Computed values

According to DD-r²SCAN, O in an interstitial position next to a Mg substitutional on Si (O_i–Mg_Si) in 4H-CSi (most favourable atomic arrangement for each defect charge) (remark: not checked against measurements) has a relaxation volume (charge -2, Fermi level at the valence band top) of 17.4 Å³, a relaxation volume (charge -2, Fermi level at the conduction band bottom) of 16.5 Å³, a slope of the formation energy with tensile biaxial strain in the (001) plane (charge -2, Fermi level at the valence band top) of -457 meV/%, a slope of the formation energy with tensile strain under uniaxial stress along [100] (charge -2, Fermi level at the valence band top, minimum over orientations) of -277 meV/% and a slope of the formation energy with tensile strain under uniaxial stress along [100] (charge -2, Fermi level at the valence band top, maximum over orientations) of -123 meV/%.

According to DD-r²SCAN, a Sn substitutional on Hf next to a C substitutional on O (Sn_Hf–C_O) in baddeleyite-type HfO2 (most favourable atomic arrangement for each defect charge) (remark: not checked against measurements) has a relaxation volume (charge +2, Fermi level at the valence band top) of 5.4 Å³, a relaxation volume (charge +2, Fermi level at the conduction band bottom) of 7.9 Å³, a slope of the formation energy with tensile biaxial strain in the (001) plane (charge +2, Fermi level at the valence band top) of -70 meV/% and a slope of the formation energy with tensile strain under uniaxial stress along [100] (charge +2, Fermi level at the valence band top) of 125 meV/%.